First-principles data

Substitutional W in C (Fd-3m, cubic) (charge +1, spin 1/2, about D2d symmetry, nucleus: C with 4 C at 1.52 to 1.55 Å, 3.94 Å from the atom with the most spin, mean of 8 alike) was studied in HSE, where its principal ¹³C hyperfine value (smallest in size) equals 1.54 MHz, its principal ¹³C hyperfine value (middle in size) equals 1.60 MHz, its principal ¹³C hyperfine value (largest in size) equals 3.21 MHz and its core-polarization part of the isotropic ¹³C hyperfine coupling equals -0.24 MHz.